Calculated properties

AgCrIrO6 [P-31c]
functional: r²SCAN
field gradient's asymmetry (Ag): 0.43
field gradient's asymmetry (Cr): 0.34